Simulation summary

compound	method	remark	reaction energy with each species adsorbed separately [eV]
the reaction CH2NCH* → CH2N* + CH* on Si-terminated tetragonal WSi2(112)	RPBE//rev-vdW-DF2	not checked against measurements; the surface itself rearranges	-0.52